DFT results

We ran r²SCAN+rVV10 with HSE06 band edges on the cubic CdSe(110)/antiperovskite Sr3BiN(110) heterointerface and found that its VBM of the film relative to the substrate is -1.20 eV and its CBM of the film relative to the substrate is -0.538 eV.
We ran r²SCAN+rVV10 with HSE06 band edges on the tetragonal CdGeAs2(101)/cubic C(110) heterointerface and found that its VBM of the film relative to the substrate is 1.07 eV and its CBM of the film relative to the substrate is -3.78 eV.
When the hexagonal BeO(11-20)/scheelite-type CaZnF4(101) heterointerface is calculated with r²SCAN+rVV10 with HSE06 band edges, the VBM of the film relative to the substrate is 2.39 eV and the CBM of the film relative to the substrate is 4.16 eV.
We ran r²SCAN+rVV10 with HSE06 band edges on the tetragonal Sr2TiO4(001)/tetragonal BaTiO3(100) heterointerface and found that its VBM of the film relative to the substrate is -0.325 eV and its CBM of the film relative to the substrate is -0.0747 eV.
When the tetragonal Hg2GeSe4(001)/orthorhombic BaTiO3(100) heterointerface is calculated with r²SCAN+rVV10 with HSE06 band edges, the VBM of the film relative to the substrate is 1.37 eV and the CBM of the film relative to the substrate is -1.03 eV.
We ran r²SCAN+rVV10 with HSE06 band edges on the trigonal BaMg2P2(0001)/orthorhombic Sr3P4(010) heterointerface and found that its VBM of the film relative to the substrate is -0.163 eV and its CBM of the film relative to the substrate is 0.0929 eV.
When the monoclinic Ga2O3(100)/cubic InAs(100) heterointerface is calculated with r²SCAN+rVV10 with HSE06 band edges, the VBM of the film relative to the substrate is -3.15 eV and the CBM of the film relative to the substrate is 0.723 eV.
We ran r²SCAN+rVV10 with HSE06 band edges on the TiO2(100) (P42/mnm)/tetragonal SnO2(101) heterointerface and found that its VBM of the film relative to the substrate is 0.376 eV and its CBM of the film relative to the substrate is 0.898 eV.